Simulation summary

According to DFT (r2SCAN), Zr2SO3 [Pmn2_1] has a mean electron effective mass of 0.52 m_e.
According to DFT (PBEsol), TiVO4 [I-4m2] has a net magnetic moment of 0.2 μB/atom.
At the SevenNet-0 (machine-learned potential) level, NbMo [Cmmm] shows a formation energy of -0.2 eV/atom.
At the DFT (PBE) level, the (111) surface of AuCu3-type YIn3 [Pm-3m] (8.1 Å film) shows a mean distance to the nearest neighbour of 3.217 Å, a distance between the film's outermost nuclei of 5.671 Å and a shortest distance between two atoms of 3.195 Å.
Measurements on CuSe2 (phase not stated) find a band gap of 0 eV (a metal, no gap). At the r2SCAN+rVV10 level, CuSe2 [Pnnm] shows a computed band gap of 0.0 eV.
At the r2SCAN+D3(BJ) level, an antimony atom occupying a molybdenum lattice site (Sb_Mo) in WMoS4 [P-6m2] (1-in-4 replacement) shows a largest spin moment on one atom of 0.218 μB.
According to DFT (PBE), a (010) slab of Lu2Sc3N5 [Immm] (thickness t = 6.9 Å) has an ionization energy of 3.4 eV.
At the DFT (PBEsol) level, a (100) slab of PtPdGeSi [Pmn2_1] (thickness t = 5.4 Å) (remark: doubtful: it includes the strain energy of another functional's geometry) shows a surface energy of 1.5 J/m2.
According to DFT (r2SCAN), a silver atom occupying a mercury lattice site (Ag_Hg) in Hg2ZnTe3 [C2] (1-in-8 replacement) has a substitution energy of 0.6 eV.
At the DFT (LDA) level, Li2PdIn [F-43m] shows a volume of 15 Å³/atom.
At the revPBE+D3(BJ) level, a sheet of BiSbSeTe2 [R3m] (1 layer) (remark: doubtful) shows an electron affinity of 4.1 eV.
According to DFT (PBE), In2GaAlP4 [Pm] has a mean electron effective mass of 0.13 m_e.
At the DFT (PBEsol) level, a neutral indium antisite on the scandium site (In_Sc) in ScAl2InO6 [R3] (40-atom cell, chemical potentials of the pure elements) shows a formation energy of 5.1 eV.
At the DFT (PBE) level, the (100) surface of VCoNiSi6 [I4mm] (5.4 Å film) (remark: doubtful: the cell's symmetry or starting geometry may have kept it from a lower structure) shows a density of states within about 0.2 eV of the Fermi level of 0.624 states/eV per atom.
According to DFT (r2SCAN), the (010) surface of BiSeI [Pnma] (4.2 Å film) has a mean distance to the nearest neighbour of 2.737 Å, a distance between the film's outermost nuclei of 2.934 Å and a shortest distance between two atoms of 2.648 Å.
According to PBE+D3(BJ), a neutral sulfur monovacancy (V_S) in In4TeSe2S [R3m] (32-atom cell, chemical potentials of the pure elements) has a formation energy of 2.7 eV.
According to DFT (PBE), a neutral carbon monovacancy (V_C) (site 1 of 3) in SnSi4C5 [I-4m2] (cell size N_atoms = 50) has a net spin moment of the cell of 2 μB and a largest spin moment on one atom of 0.115 μB.
At the DFT (r2SCAN) level, Cs4SnGeI7Cl5 [P1] shows an energy of mixing from Cs4SnGeCl12 and Cs4SnGeI12 in the R-3m structure of 23.97 meV/atom.
According to DFT (PBE), a neutral zirconium monovacancy (V_Zr) in HfZrO4 (hafnium zirconate) [Pban] (24-atom cell, chemical potentials of the pure elements) has a formation energy of 15.9 eV.
According to AM05, a (110) slab of MgCrO4 (magnesium chromate(VI)) [I4_1/amd] (thickness t = 4.7 Å) (remark: doubtful: it includes the strain energy of another functional's geometry) has a surface energy of 0.6 J/m2.
At the DFT (PBEsol) level, a (100)-oriented slab of MnP (manganese monophosphide) (around 10 angstroms thick, outermost phosphorus swapped out for tellurium) shows a net magnetic moment of 1.0 μB/atom.
At the r2SCAN+rVV10 level, a nanosheet of SnPtS2Se2 [Pm] (2 monolayers) (remark: doubtful) shows an electron affinity of 4.6 eV.
According to DFT (PBE), WMo [Cmmm] has a lattice constant a of 3.170 Å, a lattice constant b of 4.492 Å, a lattice constant c of 4.492 Å, a density of 14.52 g/cm³, a mean distance to the nearest neighbour of 2.749 Å and a shortest distance between two atoms of 2.749 Å.
According to DFT (PBE), Sb substituting for Si in HfSiO4 [I41/amd] (1 in 8) has a lattice constant a of 6.675 Å, a lattice constant c of 6.141 Å, a mean distance from the doped site to its 4 nearest neighbours of 1.959 Å and a change in volume per atom of 3.003 %.